Calculated properties

chlorine incorporated at one Sc lattice site 4.8 Å beneath the ScSi(010) surface (Sc-terminated), axes c < a < b, Cl relaxes off the site | r2SCAN+rVV10 on rescaled rev-vdW-DF2 geometries (remark: the same calculation in rev-vdW-DF2 missed its lab check on pure metals; metastable, as a structure with a displaced host atom lies over 1 eV lower) | E_f(Cl_Sc) vs. HCl(g) − 0.5 H₂(g) and solid Sc: 3.83 eV
reaction [CH3][N]1[SiH]2[N]([CH3])[C]12[CH3]* → cyclo[C(CH3)(NCH3)N(CH3)SiH]* on Ir(111) | r2SCAN+rVV10//rev-vdW-DF2 (remark: the same calculation in rev-vdW-DF2 missed its lab check; it probably has a faster way to split; further bonds break past the saddle; the top lies below the separated reactants or products) | saddle-point energy with respect to the gaseous reactant: -4.26 eV
splitting of chemisorbed Mo(CO) into a molybdenum adatom and adsorbed CO on Mo(111) | rev-vdW-DF2 (remark: this method missed its lab check) | reaction barrier measured from the adsorbed reactant: 0.13 eV
thermal ALD of Ru on Ru(0001) from Ru(CH2CHCH2)2(cod), then O2, then H2, doses: 10 Pa for 2 s then 100 Pa for 10 s then 100 Pa for 10 s, with 5 s purges, cod: 1,5-cyclooctadiene | a mean-field microkinetic model on RPBE//rev-vdW-DF2 (worse than guessing on published processes) (remark: this model missed its lab check; the model has no sink for the precursor's carbon, so any that stays limits growth; no growth of Ru; that may be false, as this functional puts deposition too far uphill) | net Ru deposition per ALD cycle at 200 °C: 0.00 atoms/nm² | net Ru deposition per ALD cycle at 300 °C: 0.00 atoms/nm²
the reaction Al(CH3CH(CH2)CH3)Cl* → Al(CH3CH(CH2)CH3)* + Cl* on Al/Sc-terminated Al3Sc(111) | harmonic transition-state theory on r2SCAN+rVV10//rev-vdW-DF2 (remark: the same calculation in rev-vdW-DF2 missed its lab check on barriers) | 200 °C forward rate constant, log10(k/s⁻¹): 11.0 | 300 °C forward rate constant, log10(k/s⁻¹): 11.3 | 400 °C forward rate constant, log10(k/s⁻¹): 11.5 | base-10 logarithm of the per-site reverse rate constant in s⁻¹ at 300 °C and unit coverages: 11.0
V_O near the a-HfO₂/a-SiO₂ interface, 2.7 Å from interface 1 in a-HfO₂, coordinated by 3 Hf | HSE06 hybrid DFT (remark: one site in one model; not converged with the cell's size; this method missed its lab check) | thermodynamic transition level ε(+1/0) relative to the valence band maximum of amorphous HfO₂: 4.37 eV | trap level (+1/0) below EC of a-HfO₂: 1.18 eV | thermodynamic transition level ε(+1/0) relative to the valence band maximum of amorphous SiO₂: 5.16 eV | trap level (+1/0) below EC of a-SiO₂: 2.31 eV
gas-phase reaction SF → S + F | ωB97M(2)//PBE0-D3(BJ) (remark: not checked against measurements) | bond dissociation enthalpy, ΔH_298: 349.2 kJ mol⁻¹
inverse perovskite Sc₃InC, r²SCAN geometry | r2SCAN+SOC (remark: its Fermi surface is small, so slight doping could change this greatly) | Fermi velocity averaged over the Fermi surface: 2.48 ×10⁵ m/s
amorphous InGaZnO_x (In/Ga/Zn molar ratio 1/1/4), Zn atom (bonded to 4 O; 3.36 Å from the defect) at an O vacancy (charge +2; the missing O was bonded to 4 Zn; nearest metals Zn at 2.0 Å, Zn at 2.1 Å, Zn at 2.2 Å, Zn at 2.8 Å and Zn at 3.3 Å) | r2SCAN meta-GGA (remark: not checked against measurements; a learned potential made the glass; without the cell's charged background, about 0.2 eV higher per unit of positive charge; with the core hole its sign may differ) | initial-state ΔBE(Zn 1s) vs. the Zn mean in the defect-free film: 0.27 eV | initial-state ΔBE(Zn 1s) vs. the same atom without the defect: -0.13 eV
a Si dangling bond (backed by two Ge and one O) with added O near the interface of HfO2/SiO2 on Si0.75Ge0.25(001) strained to Si, 0.4 Å into the Si0.75Ge0.25 from interface 4, the lower (001) face of Si0.75Ge0.25 against SiO2 | HSE06 hybrid DFT (remark: one site in one model) | total spin magnetization in charge state 0: 1 μ_B | minimum bond length at the O atom (O–Si bond), charge state 0: 1.531 Å | Q(O) from IAO analysis, charge state 0: -0.92 e | max. Hirshfeld spin per atom (Ge, q = 0): 0.11 μ_B
Ru2Si (Pnma), Cl on Ru's site, the 4c Ru site whose nearest neighbor is Si at 2.44 Å | RPBE (remark: not checked against measurements) | ΔEf relative to the most stable Cl site (Ru-rich limit set by E_f = 0 for a native defect): 0.85 eV | ΔEf relative to the most stable Cl site (Si-rich limit set by E_f = 0 for a native defect): 0.24 eV | formation energy relative to the most stable Cl site, at the midpoint of the chemical potential range: 0.24 eV
gaseous Ir(acac)(CO), name: (acetylacetonato)(carbonyl)iridium | B2GP-PLYP-D3(BJ)//ωB97X-D3(BJ) (remark: not checked against measurements) | VIE: 7.75 eV | adiabatic ionization potential: 7.64 eV | electron affinity at the fixed neutral geometry: 1.32 eV | adiabatic electron affinity Eea: 1.75 eV | VDE of the anion: 2.52 eV
3C-SiC (F-43m), Pb on C's site | HSE06 hybrid DFT | nearest-neighbour Pb–Si distance, charge state +3: 2.42 Å | displacement of Pb from the lattice site in charge state +3: 0.00 Å | nearest-neighbour Pb–Si distance, charge state +2: 2.34 Å | displacement of Pb from the lattice site in charge state +2: 0.06 Å | nearest-neighbour Pb–Si distance, charge state +1: 2.32 Å | displacement of Pb from the lattice site in charge state +1: 0.07 Å
Si(OEt)4 adsorbed on fluorinated wurtzite ZnO(10-10), with 11.9 F per nm², coverage 0.50 per nm², intact | r2SCAN+rVV10 (remark: the surface is metastable, as it has a lower form; a bond of the surface opens) | adsorbate net charge from Bader analysis: 0.19 e | vacuum energy level shift on adsorption: -0.84 eV
Ni₂In₃ (P3̄m1, No. 164), r²SCAN geometry | HSE06 + Boltzmann transport with a constant mean free path (remark: the same calculation in r2SCAN missed its lab check) | low-field Hall coefficient R0 for H ∥ a at T = 295 K: 1.45 ×10⁻¹⁰ m³/C | normal Hall coefficient at 295 K in a weak magnetic field parallel to c (negative for n-type conduction): 2.69 ×10⁻¹⁰ m³/C | ordinary Hall effect (OHE) coefficient averaged over orientations at 295 K (weak field, negative for electrons): 1.86 ×10⁻¹⁰ m³/C
Si(100)-(2×1) with two H atoms per dimer, one at each end, C atom (in C9H17HfN2; bonded to H, 2 C and Hf; one of 5 alike) of the adsorbed product of the step Si-H* + HfCp(NMe2)3 → Si-Hf(C5H5)(NMe2)2* + HNMe2, adsorbed at an areal density of 0.85/nm² | PBEsol ΔSCF on r2SCAN+rVV10 geometries (remark: its lab check passed, but had no case like this; the product may have lower forms) | C 1s BE (vs. E_vac of the adsorbate-free surface, one-point calibration to experiment): 289.62 eV
TiAl₃ (titanium trialuminide) (I4/mmm, No. 139), Pd-on-Al substitution, most stable of the symmetry-inequivalent sites | optB86b-vdW on r2SCAN geometries (remark: not checked against measurements) | heat of solution of palladium (references: bulk Pd and bulk Al): -0.19 eV
amorphous InGaZnO_x (In/Ga/Zn molar ratio 4/1/1), O atom (bonded to 2 In, 1 Ga and 1 Zn; 2.66 Å from the defect) at an O vacancy (charge 0; the missing O was bonded to 2 In, 1 Ga and 1 Zn; nearest metals Ga at 1.3 Å, In at 2.0 Å, In at 2.4 Å, Zn at 2.5 Å and In at 3.5 Å) | HSE06 on r2SCAN geometries (remark: such values missed their lab check; a learned potential made the glass) | C_Q(¹⁷O): -4.66 MHz
a-SiO₂ (4.1 OH/nm²), reaction O-H* + HfCl4 → O-HfCl3* + HCl at a full inhibitor layer of trimethoxy(propyl)silane (bound by Si(nPr)(OMe)3 + H* → SiC5H13O2* + CH4O; 2.8 per nm²), cell footprint 1.45 nm² | rev-vdW-DF2//r2SCAN+rVV10 (remark: not checked against measurements; an unconfirmed saddle; one patch of a glass that a learned potential made; the slab has a lower form) | transition-state energy relative to the separated reactants: 0.40 eV | activation energy from the adsorbed state: 1.17 eV | change in transition-state energy due to the inhibitor (inhibited − uninhibited, most favorable site on each): 0.86 eV
TiSi (titanium monosilicide) (Pnma, No. 62), B at a vacancy trap on the Ti sublattice, B next to 3 Si and 6 Ti, host Si displaced off the lattice sites, including the vacancy's formation, B taken from α-rhombohedral B, removed Ti referred to the pure element | r2SCAN+rVV10 on rescaled r2SCAN geometries (remark: not checked against measurements) | solution energy E_sol excluding zero-point energy: 3.72 eV
HNMe2 adsorbed on bare monoclinic HfO2(-111), undissociated, 0.76 molecules/nm² | r2SCAN+rVV10 | d_min(N_ads-Hf_surf): 2.37 Å | largest change in C–N bond distance upon adsorption: 0.022 Å | largest change in C–H bond distance upon adsorption: -0.014 Å | largest change in N–H bond distance upon adsorption: 0.012 Å
S in place of one Al atom 4.7 Å below the Al-terminated θ-CuAl2(001) surface, S relaxes off the site | RPBE on rescaled rev-vdW-DF2 geometries (remark: the same calculation in rev-vdW-DF2 missed its lab check on pure metals) | E_f(S_Al) referenced to H₂S(g) − H₂(g) and solid Al: 1.01 eV
Zr₂Si (dizirconium silicide) (I4/mcm, No. 140), Si-on-Zr antisite | r2SCAN + dilute-defect thermodynamics (remark: not checked against measurements; uses lower magnetic states in which it wasn't relaxed) | apparent defect formation energy at 300 °C, stoichiometric composition: 2.51 eV | effective defect formation energy E_f,eff from the local Arrhenius slope of concentration at 300 °C, off-stoichiometric with 0.2 at.% excess Si: 0.00 eV | effective defect formation energy E_f,eff from the local Arrhenius slope of concentration at 300 °C, off-stoichiometric with 0.2 at.% excess Zr: 5.98 eV
a-Al₂O₃ (7.2 OH/nm²), bis(ethylcyclopentadienyl)ruthenium adsorbed on a full inhibitor layer of acetic acid (bound by AcOH + OH* → C2H3O2* + H2O; 5.4 per nm²), cell footprint 1.11 nm² | transition-state theory on rev-vdW-DF2//r2SCAN+rVV10 (remark: not checked against measurements; crowded by its periodic images; one patch of a glass that a learned potential made; the reference layer relaxed to a lower form; the slab has a lower form; with estimated vibrations) | activation energy of non-dissociative desorption at 250 °C (Arrhenius): 0.62 eV | log10 of the molecular desorption rate constant in s⁻¹ at 150 °C: 10.8 | log10 of the molecular desorption rate constant in s⁻¹ at 250 °C: 12.3
attack of HF₂⁻ on SiF₃-CH₂SiH₃ (a cluster representing SiC or SiCO) with Si–C cleavage in water, 3 extra explicit H2O, [etchant] = 1 M, associative pathway | LC-ωPBE-D3(BJ)/SMD//B3LYP-D4 (remark: this method missed its lab check; the change with temperature is unreliable) | log10(k_Eyring/s⁻¹) per bond at 80 °C with 1 mol/L etchant: -5.2
cubic boron monoarsenide, P-on-B substitution | DD-RSH-CAM (remark: unreliable, as a larger cell changes the relaxation energy greatly) | ⟨ħω⟩ (h⁺ capture, initial q = +1): 44 meV
gaseous SiMe(OH)2⁻, singlet, anion of: dihydroxo(methyl)silicon | ωB97X-D3(BJ) | R_Si–C: 1.924 Å | Si(center)–O(ligand) distance: 1.745 Å | C-Si-O bond angle: 96 ° | angle between two Si–O bonds: 103 °
gaseous SiI2, name: diiodosilylene | ωB97M-V//ωB97X-D3(BJ) | I 5p AO contribution to the ionized MO (vertical ionization): 55 % | Si 3p AO contribution to the ionized MO (vertical ionization): 22 % | Si 3s AO contribution to the ionized MO (vertical ionization): 21 % | rms radius of the hole orbital for vertical ionization: 2.3 Å
gaseous C2Cl4⁻, doublet, anion of: tetrachloroethylene | ωB97X-D3(BJ) | vibrational zero-point energy: 0.357 eV | lowest harmonic vibrational wavenumber: 41 cm⁻¹ | max. harmonic vib. freq.: 1653 cm⁻¹
gas-phase dissociative electron attachment e⁻ + EtCpH → C6H7⁻ (SMILES [CH2]C1=CC=CC1) + CH3, parent molecule: 1-ethylcyclopentadiene | r2SCAN-D4//ωB97X-D3(BJ) (remark: not checked against measurements) | thermochemical threshold Eth(0 K): 2.06 eV
a Si vacancy near the interface of pseudomorphic Si0.75Ge0.25 on Si(001), 2.1 Å into the Si0.75Ge0.25 from interface 1, at a site bonded to 4 Si | r2SCAN meta-GGA (remark: one site in one model; shallow levels aren't counted; a nearby site is lower; a lower state of another sort isn't counted) | preferred charge state in the p-type limit (Fermi level at the Si₀.₇₅Ge₀.₂₅ VBM): 0.00 e | equilibrium charge state with EF at the conduction band edge of Si₀.₇₅Ge₀.₂₅: -2 e
γ-titanium monoaluminide, r²SCAN geometry | LAK | ρ₀λ product along a (constant mean free path approximation): 8.62 ×10⁻¹⁶ Ω m² | resistivity–mean free path product for transport along c, constant-λ approximation: 10.4 ×10⁻¹⁶ Ω m² | ratio λ/⟨σ⟩ of mean free path to direction-averaged conductivity (constant λ): 9.15 ×10⁻¹⁶ Ω m²